DFT results

With r²SCAN, we obtain for ordered NaMg0.5Hg0.5F3 (R3) (uniaxially strained by -1% along [1-100]) an energy relative to the unstrained cell of 0.243 meV/atom and a uniaxial stress, positive in tension of -0.586 GPa. With r²SCAN, we obtain for Mg3BN3 (P4/mmm) (+2.4% shear strain between [110] and [001]) an energy relative to the unstrained cell of 0.548 meV/atom and a shear stress of 0.709 GPa. With DFT-LDA, we obtain for Al3P2As (I-4m2) ((001)-plane biaxial strain: +1%) an energy relative to the unstrained cell of 1.565 meV/atom and a mean in-plane stress, positive in tension of 1.202 GPa. With r²SCAN, we obtain for MgZnO2 (P-6m2) (+2.4% uniaxial strain along [1-100]) an energy relative to the unstrained cell of 1.916 meV/atom and a uniaxial stress, positive in tension of 2.499 GPa. With PET-OMAD-S (machine-learned potential), we obtain for HgTe (P3221) (+1% biaxial strain in the (11-20) plane) an energy relative to the unstrained cell of 0.892 meV/atom and a mean in-plane stress, positive in tension of 0.498 GPa. With r²SCAN, we obtain for orthorhombic perovskite YInO3 (+0.75% [001]/[010] shear strain) an energy relative to the unstrained cell of 0.116 meV/atom and a shear stress of 0.384 GPa. With GGA-PBEsol, we obtain for AuLiCuPSe4 (I-4) (+1% uniaxial strain along [001]) an energy relative to the unstrained cell of 0.184 meV/atom and a uniaxial stress, positive in tension of 0.276 GPa. Calculations on InGaZnO4 (R3m) (-1.5% uniaxial strain along [11-20]) with r²SCAN yield an energy relative to the unstrained cell of 1.407 meV/atom and a uniaxial stress, positive in tension of -2.591 GPa. Calculations on tetragonal zircon BiVO4 (uniaxially strained by +1.6% along [100]) with r²SCAN yield an energy relative to the unstrained cell of 1.886 meV/atom and a uniaxial stress, positive in tension of 2.545 GPa. With PET-OMat-S (machine-learned potential), we obtain for ordered Rb0.8K0.2H (R-3m) ((0001)-plane biaxial strain: -3%) an energy relative to the unstrained cell of 4.066 meV/atom and a mean in-plane stress, positive in tension of -0.853 GPa. Calculations on MgPb2SnS4 (P2/m) (uniaxially strained by +1.2% along [100]) with SCAN yield an energy relative to the unstrained cell of 0.669 meV/atom and a uniaxial stress, positive in tension of 0.778 GPa. Calculations on Mg5ZnTe6 (P-31m) (+2% uniaxial strain along [0001]) with PBEsol+D3(BJ) yield an energy relative to the unstrained cell of 2.773 meV/atom and a uniaxial stress, positive in tension of 1.563 GPa.